Computed values

A15 SbV3, at the r2SCAN equilibrium geometry
functional: LAK
ballistic conductance per area (across the (001) plane): 0.211 ×10¹⁵ S/m²
ballistic conductance per area (across the (110) plane): 0.220 ×10¹⁵ S/m²
ballistic conductance per area (across the (111) plane): 0.222 ×10¹⁵ S/m²

titanium silicocarbide in P6_3/mmc, no. 194
functional: DFT (PBEsol)
remark: not checked against measurements
ballistic conductance per area (across the (0001) plane): 0.454 ×10¹⁵ S/m²
ballistic conductance per area (across the (10-10) plane): 0.463 ×10¹⁵ S/m²
ballistic conductance per area (across the (11-20) plane): 0.464 ×10¹⁵ S/m²
ballistic conductance per area (across the (10-11) plane): 0.473 ×10¹⁵ S/m²
ballistic conductance per area (mean over all planes): 0.489 ×10¹⁵ S/m²

Be3Ta in R-3m, no. 166, at the r2SCAN equilibrium geometry
functional: r²SCAN + SOC
ballistic conductance per area (across the (0001) plane): 0.361 ×10¹⁵ S/m²
ballistic conductance per area (across the (10-10) plane): 0.416 ×10¹⁵ S/m²
ballistic conductance per area (across the (11-20) plane): 0.411 ×10¹⁵ S/m²
ballistic conductance per area (across the (10-11) plane): 0.414 ×10¹⁵ S/m²

Al2CuMg in Cmcm, r2SCAN structure, axes a < c < b
functional: HSE06 hybrid DFT
ballistic conductance per area (across the (001) plane): 0.660 ×10¹⁵ S/m²
ballistic conductance per area (across the (100) plane): 0.623 ×10¹⁵ S/m²
ballistic conductance per area (across the (010) plane): 0.492 ×10¹⁵ S/m²
ballistic conductance per area (across the (110) plane): 0.620 ×10¹⁵ S/m²
ballistic conductance per area (across the (101) plane): 0.668 ×10¹⁵ S/m²
ballistic conductance per area (across the (011) plane): 0.635 ×10¹⁵ S/m²

hcp ruthenium metal, at the r2SCAN equilibrium geometry
functional: DFT (PBEsol)
ballistic conductance per area (across the (0001) plane): 1.67 ×10¹⁵ S/m²
ballistic conductance per area (across the (10-10) plane): 1.41 ×10¹⁵ S/m²
ballistic conductance per area (across the (11-20) plane): 1.47 ×10¹⁵ S/m²
ballistic conductance per area (across the (10-11) plane): 1.62 ×10¹⁵ S/m²

D022-TiGa3 in I4/mmm
functional: DFT (PBEsol)
remark: not checked against measurements
ballistic conductance per area (across the (001) plane): 0.494 ×10¹⁵ S/m²
ballistic conductance per area (across the (100) plane): 0.552 ×10¹⁵ S/m²
ballistic conductance per area (across the (110) plane): 0.501 ×10¹⁵ S/m²
ballistic conductance per area (across the (101) plane): 0.553 ×10¹⁵ S/m²
ballistic conductance per area (across the (111) plane): 0.506 ×10¹⁵ S/m²
ballistic conductance per area (mean over all planes): 0.526 ×10¹⁵ S/m²

Pb2Pd in I4/mcm, no. 140, at the r2SCAN equilibrium geometry
functional: DFT (PBEsol)
ballistic conductance per area (across the (001) plane): 0.572 ×10¹⁵ S/m²
ballistic conductance per area (across the (100) plane): 0.628 ×10¹⁵ S/m²
ballistic conductance per area (across the (110) plane): 0.620 ×10¹⁵ S/m²
ballistic conductance per area (across the (101) plane): 0.604 ×10¹⁵ S/m²
ballistic conductance per area (across the (111) plane): 0.604 ×10¹⁵ S/m²

Pd2Tl in Pnma, no. 62, structure optimized with r2SCAN, axes chosen so that c > a > b
functional: r²SCAN + SOC
ballistic conductance per area (across the (001) plane): 0.587 ×10¹⁵ S/m²
ballistic conductance per area (across the (100) plane): 0.310 ×10¹⁵ S/m²
ballistic conductance per area (across the (010) plane): 0.509 ×10¹⁵ S/m²
ballistic conductance per area (across the (110) plane): 0.455 ×10¹⁵ S/m²
ballistic conductance per area (across the (101) plane): 0.423 ×10¹⁵ S/m²
ballistic conductance per area (across the (011) plane): 0.568 ×10¹⁵ S/m²

C4RhSc3 in Immm, no. 71, r²SCAN geometry, a < b < c setting
functional: DFT (PBEsol)
remark: the lattice has imaginary phonons at 295 K in one or more functionals
ballistic conductance per area (across the (111) plane): 0.515 ×10¹⁵ S/m²

Nb3Te in Pm-3n, no. 223, at the r2SCAN equilibrium geometry
functional: r²SCAN + SOC
ballistic conductance per area (across the (001) plane): 0.612 ×10¹⁵ S/m²
ballistic conductance per area (across the (110) plane): 0.562 ×10¹⁵ S/m²
ballistic conductance per area (across the (111) plane): 0.564 ×10¹⁵ S/m²

NaTl-type LiZn in Fd-3m
functional: TASK
remark: not checked against measurements
ballistic conductance per area (across the (001) plane): 0.889 ×10¹⁵ S/m²
ballistic conductance per area (across the (110) plane): 0.863 ×10¹⁵ S/m²
ballistic conductance per area (across the (111) plane): 0.890 ×10¹⁵ S/m²
ballistic conductance per area (mean over all planes): 0.880 ×10¹⁵ S/m²

Pb2Rh in I4/mcm, no. 140, at the r2SCAN equilibrium geometry
functional: LAK
ballistic conductance per area (across the (001) plane): 0.419 ×10¹⁵ S/m²
ballistic conductance per area (across the (100) plane): 0.515 ×10¹⁵ S/m²
ballistic conductance per area (across the (110) plane): 0.505 ×10¹⁵ S/m²
ballistic conductance per area (across the (101) plane): 0.462 ×10¹⁵ S/m²
ballistic conductance per area (across the (111) plane): 0.465 ×10¹⁵ S/m²

Ag3Ga8Y3 in Immm, no. 71, r²SCAN geometry, a < b < c setting
functional: DFT (PBEsol)
ballistic conductance per area (across the (001) plane): 0.239 ×10¹⁵ S/m²
ballistic conductance per area (across the (100) plane): 0.255 ×10¹⁵ S/m²
ballistic conductance per area (across the (010) plane): 0.174 ×10¹⁵ S/m²
ballistic conductance per area (across the (110) plane): 0.247 ×10¹⁵ S/m²
ballistic conductance per area (across the (101) plane): 0.252 ×10¹⁵ S/m²
ballistic conductance per area (across the (011) plane): 0.213 ×10¹⁵ S/m²

Cu4Hf3Si4 in Immm, no. 71, r²SCAN geometry, a < b < c setting
functional: LAK
ballistic conductance per area (across the (001) plane): 0.395 ×10¹⁵ S/m²
ballistic conductance per area (across the (100) plane): 0.371 ×10¹⁵ S/m²
ballistic conductance per area (across the (010) plane): 0.506 ×10¹⁵ S/m²
ballistic conductance per area (across the (110) plane): 0.412 ×10¹⁵ S/m²
ballistic conductance per area (across the (101) plane): 0.369 ×10¹⁵ S/m²
ballistic conductance per area (across the (011) plane): 0.485 ×10¹⁵ S/m²

rock-salt zirconium mononitride in Fm-3m, no. 225, at the r2SCAN equilibrium geometry
functional: r2SCAN meta-GGA
ballistic conductance per area (across the (001) plane): 1.06 ×10¹⁵ S/m²
ballistic conductance per area (across the (110) plane): 1.14 ×10¹⁵ S/m²
ballistic conductance per area (across the (111) plane): 1.17 ×10¹⁵ S/m²

W3Ni2N in P4132, r2SCAN structure
functional: HSE06 hybrid DFT
ballistic conductance per area (across the (001) plane): 0.193 ×10¹⁵ S/m²
ballistic conductance per area (across the (110) plane): 0.181 ×10¹⁵ S/m²
ballistic conductance per area (across the (111) plane): 0.183 ×10¹⁵ S/m²

Ni3In2S2 in R-3m, r2SCAN structure
functional: LAK
ballistic conductance per area (across the (0001) plane): 0.276 ×10¹⁵ S/m²
ballistic conductance per area (across the (10-10) plane): 0.430 ×10¹⁵ S/m²
ballistic conductance per area (across the (11-20) plane): 0.441 ×10¹⁵ S/m²
ballistic conductance per area (across the (10-11) plane): 0.426 ×10¹⁵ S/m²

LaPPd in P6_3/mmc, no. 194, at the r2SCAN equilibrium geometry
functional: r²SCAN + SOC
ballistic conductance per area (across the (0001) plane): 0.0604 ×10¹⁵ S/m²
ballistic conductance per area (across the (10-10) plane): 0.128 ×10¹⁵ S/m²
ballistic conductance per area (across the (11-20) plane): 0.127 ×10¹⁵ S/m²
ballistic conductance per area (across the (10-11) plane): 0.120 ×10¹⁵ S/m²

LuB4 in P4/mbm, r2SCAN structure
functional: LAK
ballistic conductance per area (across the (001) plane): 0.362 ×10¹⁵ S/m²
ballistic conductance per area (across the (100) plane): 0.215 ×10¹⁵ S/m²
ballistic conductance per area (across the (110) plane): 0.209 ×10¹⁵ S/m²
ballistic conductance per area (across the (101) plane): 0.326 ×10¹⁵ S/m²
ballistic conductance per area (across the (111) plane): 0.302 ×10¹⁵ S/m²

CsCl-type LuPd in Pm-3m, no. 221
functional: DFT (PBEsol)
remark: not checked against measurements
ballistic conductance per area (across the (001) plane): 0.807 ×10¹⁵ S/m²
ballistic conductance per area (across the (110) plane): 0.908 ×10¹⁵ S/m²
ballistic conductance per area (across the (111) plane): 0.950 ×10¹⁵ S/m²
ballistic conductance per area (mean over all planes): 0.903 ×10¹⁵ S/m²

niobium tetratelluride in P4/mcc, no. 124, at the r2SCAN equilibrium geometry
functional: HSE06 hybrid DFT
remark: without dispersion, so weakly bound layers or chains may lie too far apart
ballistic conductance per area (across the (001) plane): 0.253 ×10¹⁵ S/m²
ballistic conductance per area (across the (100) plane): 0.110 ×10¹⁵ S/m²
ballistic conductance per area (across the (110) plane): 0.110 ×10¹⁵ S/m²
ballistic conductance per area (across the (101) plane): 0.207 ×10¹⁵ S/m²
ballistic conductance per area (across the (111) plane): 0.181 ×10¹⁵ S/m²

Ge3Sc5 in P6_3/mcm, no. 193, at the r2SCAN equilibrium geometry
functional: DFT (PBEsol)
ballistic conductance per area (across the (0001) plane): 0.238 ×10¹⁵ S/m²
ballistic conductance per area (across the (10-10) plane): 0.199 ×10¹⁵ S/m²
ballistic conductance per area (across the (11-20) plane): 0.198 ×10¹⁵ S/m²
ballistic conductance per area (across the (10-11) plane): 0.230 ×10¹⁵ S/m²

Cd3In in Pm-3m, no. 221
functional: LAK
remark: not checked against measurements; the lattice has imaginary phonons at 295 K in one or more functionals
ballistic conductance per area (across the (001) plane): 0.899 ×10¹⁵ S/m²
ballistic conductance per area (across the (110) plane): 0.893 ×10¹⁵ S/m²
ballistic conductance per area (across the (111) plane): 0.875 ×10¹⁵ S/m²
ballistic conductance per area (mean over all planes): 0.889 ×10¹⁵ S/m²

Ir3La7 in P6_3mc, no. 186, at the r2SCAN equilibrium geometry
functional: LAK
ballistic conductance per area (across the (0001) plane): 0.309 ×10¹⁵ S/m²
ballistic conductance per area (across the (10-10) plane): 0.232 ×10¹⁵ S/m²
ballistic conductance per area (across the (11-20) plane): 0.232 ×10¹⁵ S/m²
ballistic conductance per area (across the (10-11) plane): 0.292 ×10¹⁵ S/m²

P2Sc3 in Pnma, no. 62, structure optimized with r2SCAN, axes chosen so that c > a > b
functional: DFT (PBEsol)
ballistic conductance per area (across the (001) plane): 0.150 ×10¹⁵ S/m²
ballistic conductance per area (across the (100) plane): 0.183 ×10¹⁵ S/m²
ballistic conductance per area (across the (010) plane): 0.351 ×10¹⁵ S/m²
ballistic conductance per area (across the (110) plane): 0.322 ×10¹⁵ S/m²
ballistic conductance per area (across the (101) plane): 0.185 ×10¹⁵ S/m²
ballistic conductance per area (across the (011) plane): 0.342 ×10¹⁵ S/m²

Al2CaSi2 in P-3m1, no. 164, at the r2SCAN equilibrium geometry
functional: DFT (PBEsol)
ballistic conductance per area (across the (0001) plane): 0.106 ×10¹⁵ S/m²
ballistic conductance per area (across the (10-10) plane): 0.153 ×10¹⁵ S/m²
ballistic conductance per area (across the (11-20) plane): 0.156 ×10¹⁵ S/m²
ballistic conductance per area (across the (10-11) plane): 0.146 ×10¹⁵ S/m²

C2CoLu in Amm2, no. 38, r²SCAN geometry, a < b < c setting
functional: r²SCAN + SOC
ballistic conductance per area (across the (111) plane): 0.383 ×10¹⁵ S/m²

FeB-type titanium monosilicide
functional: TASK
remark: not checked against measurements
ballistic conductance per area (across the (001) plane): 0.225 ×10¹⁵ S/m²
ballistic conductance per area (across the (100) plane): 0.232 ×10¹⁵ S/m²
ballistic conductance per area (across the (010) plane): 0.245 ×10¹⁵ S/m²
ballistic conductance per area (across the (110) plane): 0.239 ×10¹⁵ S/m²
ballistic conductance per area (across the (101) plane): 0.232 ×10¹⁵ S/m²
ballistic conductance per area (across the (011) plane): 0.242 ×10¹⁵ S/m²

Al8Mo3 in C2/m, no. 12
functional: RPBE
remark: not checked against measurements; it has a gap in HSE06, so may be no metal
ballistic conductance per area (across the (001) plane): 0.0176 ×10¹⁵ S/m²
ballistic conductance per area (across the (100) plane): 0.0205 ×10¹⁵ S/m²
ballistic conductance per area (across the (010) plane): 0.0136 ×10¹⁵ S/m²
ballistic conductance per area (across the (110) plane): 0.0147 ×10¹⁵ S/m²
ballistic conductance per area (across the (101) plane): 0.0199 ×10¹⁵ S/m²
ballistic conductance per area (across the (011) plane): 0.0142 ×10¹⁵ S/m²

KSn2 in P6_3/mmc, no. 194, at the r2SCAN equilibrium geometry
functional: DFT (PBEsol)
ballistic conductance per area (across the (0001) plane): 0.369 ×10¹⁵ S/m²
ballistic conductance per area (across the (10-10) plane): 0.420 ×10¹⁵ S/m²
ballistic conductance per area (across the (11-20) plane): 0.441 ×10¹⁵ S/m²
ballistic conductance per area (across the (10-11) plane): 0.441 ×10¹⁵ S/m²

AuBa in Pnma, no. 62, relaxed using the r2SCAN functional, b the shortest axis and a the longest
functional: LAK
ballistic conductance per area (across the (111) plane): 0.291 ×10¹⁵ S/m²

B2 ScRu in Pm-3m
functional: HSE06 hybrid DFT
remark: not checked against measurements
ballistic conductance per area (across the (001) plane): 0.916 ×10¹⁵ S/m²
ballistic conductance per area (across the (110) plane): 1.05 ×10¹⁵ S/m²
ballistic conductance per area (across the (111) plane): 1.10 ×10¹⁵ S/m²
ballistic conductance per area (mean over all planes): 1.03 ×10¹⁵ S/m²